Calculated properties

We ran DFT (r2SCAN) on Zr2GeO6 [C2/c, #15] and found that its formation enthalpy is -3.1 eV atom⁻¹.
We ran DFT (r2SCAN) on Ni2HoB2 [C2/c, #15] and found that its formation enthalpy is -0.6 eV atom⁻¹.
We ran DFT (r2SCAN) on TiTh2La2N5 [Immm, #71] and found that its formation enthalpy is -1.7 eV atom⁻¹.
We ran r²SCAN+rVV10 on GaRh3As2 [Pnma, #62] and found that its formation enthalpy is -0.6 eV atom⁻¹.
We ran DFT (r2SCAN) on Au3K2Te3 [Fdd2, #43] and found that its formation enthalpy is -0.5 eV atom⁻¹.
When Sn7HfMg7GeF48 [P1, #1] is calculated with DFT (r2SCAN), the formation enthalpy is -3.2 eV atom⁻¹.
When Al3Sr3Ge2SbO14 [P321, #150] is calculated with DFT (r2SCAN), the formation enthalpy is -2.8 eV atom⁻¹.
We ran r²SCAN+rVV10 on Re3WON7H4 [Pmc21, #26] and found that its formation enthalpy is -0.5 eV atom⁻¹.
We ran r²SCAN+U on MnCdBa2O4 [P3121, #152] and found that its formation enthalpy is -2.3 eV atom⁻¹.
When SnHf15Ge16 [Cm, #8] is calculated with DFT (r2SCAN), the formation enthalpy is -0.6 eV atom⁻¹.
When Si2TeO7 [P-31c, #163] is calculated with r²SCAN+U, the formation enthalpy is -2.3 eV atom⁻¹.
We ran DFT (r2SCAN) on CsBeSi3P5 [C2/c] and found that its formation enthalpy is -0.4 eV atom⁻¹.
We ran r²SCAN+rVV10 on Al2Te2Se [Cc, #9] and found that its formation enthalpy is -0.7 eV atom⁻¹.
We ran r²SCAN+rVV10 on In4PtCs2 [I4/mmm, #139] and found that its formation enthalpy is -0.2 eV atom⁻¹.
When As4S4 [C2/c] is calculated with r²SCAN+rVV10, the formation enthalpy is -0.2 eV atom⁻¹. Experiment gives it a formation enthalpy of -31 kJ/mol for AsS (β, 298.15 K).
We ran r²SCAN+U on Ti9GeO20 [I-4] and found that its formation enthalpy is -3.2 eV atom⁻¹.
When Pd4YLaBa2 [Pmm2, #25] is calculated with DFT (r2SCAN), the formation enthalpy is -0.7 eV atom⁻¹.
When ordered In0.5Al0.5Cl2 [Pnna, #52] is calculated with hybrid DFT (HSE06), the formation enthalpy is -1.5 eV atom⁻¹.
When ordered NdBCTe0.5Se0.5 [Aea2, #41] is calculated with r²SCAN+rVV10, the formation enthalpy is -1.0 eV atom⁻¹.
We ran r²SCAN+rVV10 on OsSbP [P21/c, #14] and found that its formation enthalpy is -0.3 eV atom⁻¹.
When Pt2SnSi [P21/m] is calculated with DFT (PBEsol), the formation enthalpy is -0.6 eV atom⁻¹.
When Os4Pb4O13 [F-43m, #216] is calculated with DFT (r2SCAN), the formation enthalpy is -1.2 eV atom⁻¹.
When Sc3Zr3Ni2 [Amm2] is calculated with DFT (r2SCAN), the formation enthalpy is -0.2 eV atom⁻¹.
When La23RuO48 [Pm, #6] is calculated with DFT (r2SCAN), the formation enthalpy is -3.0 eV atom⁻¹.
When thorium pyrophosphate [P21, #4] is calculated with DFT (r2SCAN), the formation enthalpy is -3.0 eV atom⁻¹.
When WTa3In3RbO12 [R-3m, #166] is calculated with DFT (r2SCAN), the formation enthalpy is -2.4 eV atom⁻¹.
When HfAcPS2 [Pnma, #62] is calculated with rev-vdW-DF2, the formation enthalpy is -1.7 eV atom⁻¹.
We ran DFT (r2SCAN) on Mg4PoSe3 [C2/m, #12] and found that its formation enthalpy is -1.2 eV atom⁻¹.
We ran DFT (r2SCAN) on Fe3MnTi2Si2 [R3m, #160] and found that its formation enthalpy is -0.5 eV atom⁻¹.
When W3S11 [P21/m, #11] is calculated with r²SCAN+rVV10, the formation enthalpy is -0.3 eV atom⁻¹.
When Ti6N7 [Cm, #8] is calculated with DFT (r2SCAN), the formation enthalpy is -1.8 eV atom⁻¹.
When barium trititanate [C2/m, #12] is calculated with DFT (r2SCAN), the formation enthalpy is -3.4 eV atom⁻¹.